Q: What does rev-vdW-DF2//r2SCAN+rVV10 give for the reaction [C6H6N]* + ZrCl4 → Cl* + [C6H6N]ZrCl3 at a full inhibitor layer of aniline (bound by aniline + OH* → C6H6N* + H2O; 4.2 per nm²), less one molecule per cell, on amorphous HfO2 with 6.7 OH/nm² (surface cell area 1.19 nm²) (remark: not checked against measurements; in the adsorbed product the ligand only bridges to the surface; one patch of a glass that a learned potential made)?
A: The reaction energy with the products still adsorbed, referenced to the separated reactants is -0.55 eV.